First-principles data

[rev-vdW-DF2] Cl-terminated Si(001)-(2×1), band of the Ge-Cl stretch of Cl bonded to Ge (one mode per cell) at the reacting site before the step SiCl2(g) + Cl* → SiCl3* (at a surface Ge atom next to Ge), supercell cross-section 2.4 nm²: ⟨d⟩ of the stretching bonds = 2.179 Å